First-principles data

| Crystal | Space group | Theory | γ_surf [J/m^2] |
|---|---|---|---|
| monoclinic Tl5NdS4(100) surface | C2/m, #12 | r²SCAN | 0.11 |